Computed values

We ran HSE06 on r²SCAN geometries (VASP) on N-site Bi at the (111) ISF in AlN (aluminum nitride) (F-43m) (in the q = 0 charge state) (remark: not checked against measurements) and found that its E<sub>seg</sub> at the site nearest the fault plane, negative for binding is 0.359 eV and its E<sub>seg</sub> at the most stable site near the fault, negative for binding is -0.165 eV. We ran RPBE on r²SCAN geometries on Co substituting for Pt at the (111) coherent twin boundary in Pt (platinum) (Fm-3m) (remark: not checked against measurements) and found that its E<sub>seg</sub> at the site nearest the fault plane, negative for binding is 0.050 eV and its E<sub>seg</sub> at the most stable site near the fault, negative for binding is -0.020 eV. When Cu solute atom at an Os lattice site near the I2 SF on (0001) of Os (osmium) (P6<sub>3</sub>/mmc) is calculated with RPBE on r²SCAN geometries (remark: not checked against measurements; the reference site may not be converged), the E<sub>seg</sub> at the site nearest the fault plane, negative for binding is -0.434 eV. When Sc substituting for one Si atom at a depth of 0.6 Å in Co/Si-terminated CoSi(100) is calculated with RPBE on rescaled rev-vdW-DF2 geometries (remark: the same calculation in rev-vdW-DF2 missed its lab check on pure metals), the impurity segregation energy, E(this site) − E(same site type 4.4 Å deep) is -0.88 eV. When Ta-site Se at the energy barrier top for 1/2[1-11] shear on (110) in Ta (tantalum metal) (Im-3m) is calculated with RPBE on r²SCAN geometries (remark: not checked against measurements), the E<sub>seg</sub> at the site nearest the fault plane, negative for binding is -0.543 eV. When a single Ir-for-Si substitution in the terminating Si plane of IrSi(011) (b < a < c setting) is calculated with RPBE on rescaled rev-vdW-DF2 geometries (remark: the same calculation in rev-vdW-DF2 missed its lab check on pure metals; reference state: a whole plane shifted sideways, so it may depend on the slab's size), the impurity segregation energy, E(this site) − E(same site type 4.5 Å deep) is -0.58 eV. We ran PBEsol on rescaled r²SCAN geometries (VASP) on Ca solute atom at an Cd lattice site near the I2 SF on (0001) of CdSe (cadmium selenide) (P6<sub>3</sub>mc) (in the q = 0 charge state) (remark: not checked against measurements) and found that its E<sub>seg</sub> at the site nearest the fault plane, negative for binding is 0.039 eV and its E<sub>seg</sub> at the most stable site near the fault, negative for binding is 0.019 eV. We ran rev-vdW-DF2 on a single Ga-for-Sc substitution in the terminating Sc plane of ScSi(010) (axes labelled so that c < a < b) (remark: this method missed its lab check on pure metals; run without spin, though it may be magnetic; reference state: run without spin, though it may be magnetic) and found that its impurity segregation energy, E(this site) − E(same site type 4.8 Å deep) is -1.02 eV. When Zr substituting for B at the (111) coherent twin boundary in BP (boron phosphide) (F-43m) (rotation twin, q = +1) is calculated with r²SCAN (VASP) (remark: not checked against measurements; uncertain by about 0.005 eV from the potential step across the fault), the dopant segregation energy at the site closest to the fault plane, taken from the side of the polar fault with the lower dopant energy, negative values meaning segregation is favored is 0.239 eV and the dopant segregation energy at the most favorable site near the fault, taken from the side of the polar fault with the lower dopant energy, negative values meaning segregation is favored is -0.081 eV. When Pt in place of one Al atom in the top plane of the Al-terminated NiAl(100) surface is calculated with RPBE on rescaled rev-vdW-DF2 geometries (remark: the same calculation in rev-vdW-DF2 missed its lab check on pure metals), the impurity segregation energy, E(this site) − E(same site type 5.7 Å deep) is -1.58 eV.